Simulation summary

freestanding (100)-oriented ZrO2 thin film 8 cation layers thick, cut from the ferroelectric orthorhombic Pca2_1 phase, polar axis c, with 2 H2O taken up on each face per 26 Å² cell by r2SCAN+rVV10 (remark: not checked against measurements) => surface stress σs parallel to the 5.06 Å side of the cell (+ tensile, − compressive) 0.40 N/m, diagonal component of the surface stress tensor perpendicular to the 5.06 Å lattice vector (tension taken as positive) -1.14 N/m, unsigned shear surface stress along the cell's 5.06 Å side 1.21 N/m
free-standing Hf0.5Zr0.5O2 slab (parent phase: tetragonal P42/nmc, orientation: (110), cation layers: 6), indexed on a 3.6 × 3.6 × 5.2 Å cell, Hf and Zr in alternate planes, with 2 H2O taken up on each face per 26 Å² cell by r2SCAN+rVV10 (remark: not checked against measurements; it may have no barrier to the lower form; only metastable) => surface stress σs parallel to the 5.06 Å side of the cell (+ tensile, − compressive) -0.88 N/m, diagonal component of the surface stress tensor perpendicular to the 5.06 Å lattice vector (tension taken as positive) 0.23 N/m, unsigned shear surface stress along the cell's 5.06 Å side 0.01 N/m